DFT results

crystal  space group  functional  formation energy from the elements [eV/atom]
Hf2Zr2CuAu  Cmmm, orthorhombic  r2SCAN meta-GGA  -0.28